DFT results

## LaIrCo2 (C2/m)
r2SCAN results
density of states within about 0.2 eV of the Fermi level: 0.774 states/eV per atom
mean Fermi velocity: 3.356 10⁵ m/s
spin polarisation near the Fermi level: -19.35 %
largest spin moment on one atom: 1.682 μB

## In2Ga2P3Sb (Amm2)
r2SCAN results
lowest optical phonon at the zone centre (negative if imaginary): 36.96 cm⁻¹

## CNTaTi (Pmn2_1)
PBEsol results
bulk modulus: 307 GPa

## AlMgY (P-62m)
rev-vdW-DF2 results
formation energy: -0.20 eV/atom

## Ca2Al2S2Se3 (P-3m1)
r2SCAN+D3(BJ) results
formation energy: -1.68 eV/atom

## InRbSe (Cmcm)
PET-MAD-S 1.6 (machine-learned potential) results
bulk modulus: 25 GPa

## Al2BInN4 (P-42m), at 10 GPa
HSE06 results
theoretical band gap: 3.58 eV

## AlIn3NP3 (Cm), +2.4% shear strain between [100] and [010]
PET-MAD-S 1.6 (machine-learned potential) results
energy relative to the unstrained cell: 1.107 meV/atom
shear stress: 0.720 GPa

## CrMo3Ru2 (R-3m), +1.2% biaxial strain in the (11-20) plane
HSE06 results
remark: without LO-TO splitting
highest zone-center phonon: 387 cm-1

## HfZr2SnC4 (P3m1)
PET-OMAD-S (machine-learned potential) results
lowest optical phonon at the zone centre (negative if imaginary): 57.30 cm⁻¹
mean lattice thermal conductivity at 300 K: 27.86 W/(m K)
lattice thermal conductivity across the c axis at 300 K: 35.94 W/(m K)
lattice thermal conductivity along the c axis at 300 K: 11.71 W/(m K)
mean lattice thermal conductivity at 300 K with a single isotope of each element: 31.34 W/(m K)

## lithium gallium telluride (P-4m2)
MGGAC results
remark: doubtful
electron effective mass: 0.23 m_e

## SrCo2Al9 (P6/mmm)
TPSS results
density of states within about 0.4 eV of the Fermi level: 0.212 states/eV per atom

## BaMgPH (P63mc)
WC results
volume: 22.7 Å³/atom

## magnesium carbonate (P321), +1% uniaxial strain along [0001]
MS0 results
energy relative to the unstrained cell: 0.335 meV/atom
uniaxial stress, positive in tension: 1.523 GPa

## B2CuZr2 (Cmmm)
PBEsol results
volume: 12.9 Å³/atom

## Ba2AlTaO6 (Fm-3m), at 4 GPa
r2SCAN+D3(BJ)-ATM results
theoretical smallest direct gap: 4.181 eV

## InGa3N4 (P-43m)
PBEsol on HSE06 bands + SOC results
electron mobility at 300 K (mean over directions): 2260 cm²/(V s)
electron mobility at 300 K (along the stress): 2260 cm²/(V s)
electron mobility at 300 K (across the stress, on average): 2260 cm²/(V s)
hole mobility at 300 K (mean over directions): 55.73 cm²/(V s)
hole mobility at 300 K (along the stress): 55.73 cm²/(V s)
hole mobility at 300 K (across the stress, on average): 55.73 cm²/(V s)

## CaCdP4Sn2 (I-4)
r2SCAN+D3(BJ)-ATM results
formation energy: -0.35 eV/atom

## Ag2Cl6NaSc (R-3)
DD-r2SCANH results
theoretical smallest direct gap: 6.174 eV

## Bi2CaO6Zr (R-3)
PBEsol results
bulk modulus: 85 GPa

## lanthanum orthoantimonate (C2/c)
PBEsol results
formation energy: -2.38 eV/atom

## S2TeZn3 (I2_12_12_1), +3% biaxial strain in the (001) plane, other dimensions held
PBEsol results
remark: doubtful
static dielectric constant: 19.8

## GeNiZn (Pmmm)
PBEsol results
bulk modulus: 118 GPa

## ZnCdSn2P2As2 (C2), +3% uniaxial strain along [001]
HSE06 results
theoretical band gap: 0.79 eV

## SSe2Y2 (Immm), -3% biaxial strain in the (100) plane
WC results
volume: 25.5 Å³/atom

## C2MgNa2O6 (R-3m)
revM11 results
theoretical smallest direct gap: 11.04 eV

## Ba3Sr3AsP2Br3 (Cm)
PBEsol+D3(BJ) results
volume: 32.0 Å³/atom

## Ga2N3Sc (Imm2)
r2SCAN results
electron effective mass: 0.31 m_e

## ZrCo2P2 (P-3m1)
mBEEF results
volume: 13.7 Å³/atom

## Ga3Ge3S2Sb3Se (P31m)
vdW-DF3-opt2 results
volume: 26.1 Å³/atom

## B5BiP3Sb (R3m)
PET-OMat-S (machine-learned potential) results
remark: without LO-TO splitting
highest zone-center phonon: 772 cm-1

## CoNb10Rh (C2/m), -1.5% biaxial strain in the (100) plane
PBEsol results
density of states within about 0.4 eV of the Fermi level: 0.893 states/eV per atom
energy relative to the unstrained cell: 6.901 meV/atom
mean in-plane stress, positive in tension: -4.363 GPa